Q: What does GGA-PBE give for Ca3 Cd1 F8 (space group #221)?
A: The V/N is 14 Å³ per atom.

Task: estimate the PBE+D3(BJ) result for a two-dimensional crystal of Bi2 In1 Sb1 Te6 (space group #8) (2 layers) (remark: doubtful).
Answer: average electron effective mass 0.36 m₀

Task: estimate the GGA-PBEsol result for Hf2 N1 O1 (space group #166).
Answer: V/N 11 Å³ per atom

Q: What does HSE06@PBE give for a silicon-on-antimony substitution (Si_Sb) in Br1 Cd1 S2 Sb1 (space group #12) (25% Si) (remark: doubtful)?
A: The calculated widest gap in the density of states around EF is 0.988 eV.

Task: estimate the vdW-DF-cx result for K4 N1 O11 Sb2 Ta2 (space group #6) (far pair).
Answer: total magnetic moment per cell 2 Bohr magnetons and largest atomic spin magnetic moment 0.510 Bohr magnetons

Task: estimate the MACE-MPA-0 (machine-learned potential) result for the (010) surface of Au3Ag (space group C2/m) (5.7 Å film).
Answer: γ_surf 0.8 J m-2

Q: What does HSEsol give for a two-dimensional crystal of S3 Sb4 Se1 Te2?
A: The calculated widest gap in the density of states around EF is 1.059 eV and the calculated HOMO-LUMO energy gap ΔEHL is 1.059 eV.

Q: What does GGA-PBEsol give for TiMo3N4 (space group P63/mmc)?
A: The formation energy is -0.9 eV atom⁻¹.

Q: What does GGA-PBEsol give for the Ga1 N3 Sc2(110) surface (space group #139) (8.8 Å film)?
A: The VBM depth below vacuum is 3.9 eV.

Task: estimate the GGA-PBE result for the (110) surface of bcc Fe (space group Im-3m) (9.9 Å film).
Answer: DOS within ~0.2 eV of EF 1.150 states/eV per atom, spin polarisation in the vicinity of the Fermi level 21.31 % and largest atomic spin magnetic moment 2.489 Bohr magnetons

Q: What does PBE+D3(BJ) give for a nitrogen-on-sulfur substitution (N_S) (site 3 of 3) in Mo2 S3 Se1 (space group #31) (1 in 12)?
A: The length of lattice vector a is 3.169 Å, the b is 12.22 Å, the lattice constant c is 5.482 Å, the average of the 3 shortest interatomic distances from the doping site is 2.008 Å and the volume change per atom is -1.402 %.

Q: What does SevenNet-l3i5 (machine-learned potential) give for neutral antisite gold on the indium sublattice (Au_In) (site 1 of 3) in Au2 In3 Sn1 (space group #160) (24-atom cell, from the pure elements)?
A: The defect formation enthalpy ΔHf is 0.2 eV.

Q: What does GGA-PBE give for neutral antisite silicon on the carbon sublattice (Si_C) in C1 Si7 (space group #38) (32-atom cell)?
A: The DOS within ~0.4 eV of EF is 0.074 states/eV per atom.

Q: What does r2SCAN+D3(BJ) give for Mo1 Nb1 S3 Se1 (space group #156) (remark: doubtful)?
A: The DOS within ~0.4 eV of EF is 0.357 states/eV per atom.

Task: estimate the GGA-PBEsol result for Ga5P2As2Sb (space group I-4m2).
Answer: average electron effective mass 0.04 m₀

Task: estimate the LDA result for an indium-on-tin substitution (In_Sn) in inverse spinel Mg2SnO4 (space group #74) (1 in 4).
Answer: total magnetic moment per cell 1 Bohr magnetons and largest atomic spin magnetic moment 0.186 Bohr magnetons

Task: estimate the GGA-PBEsol result for a film, in (10-11) orientation, of Ni3 S2 (about 8 Å thick, with V for the outermost Ni).
Answer: vacuum work function 3.5 eV

Q: What does GGA-PBE give for the C1 Ge2 Si1(11-20) surface (space group #156) (3.5 Å film)?
A: The VBM depth below vacuum is 4.9 eV.

Q: What does r²SCAN give for Al4 As1 P4 Sb3 Tl4 (space group #156) (remark: doubtful: the cell and its end members may not have kept one structure)?
A: The ΔH_mix relative to TlAlPAs (P3m1) and TlAlPSb (P3m1) is 5.408 meV atom⁻¹.

Task: estimate the GGA-PBE result for an antimony-on-tellurium substitution (Sb_Te) (next to 2 Cd and 2 Hg) in Cd1 Hg1 S1 Te1 (space group #3) (1 in 6).
Answer: substitutional energy 1.0 eV

Task: estimate the r2SCAN+D3(BJ) result for the Hg1 Mg1 Te3 Zn1(100) surface (space group #44) (11.2 Å film).
Answer: γ_surf 0.4 J m-2

Task: estimate the SCAN result for LuAlO3 (space group R-3c).
Answer: formation energy -3.7 eV atom⁻¹

Q: What does GGA-PBE give for Al3N2P (space group P3m1)?
A: The DOS within ~0.4 eV of EF is 0.112 states/eV per atom, the GH is 60.43 GPa, the VRH Young's modulus is 156.0 GPa, the C11 is 197.5 GPa, the C12 is 61.84 GPa and the C13 is 81.04 GPa.

Q: What does GFN1-xTB (tight binding) give for In5P2As3 (space group Imm2)?
A: The compression modulus is 58 GPa.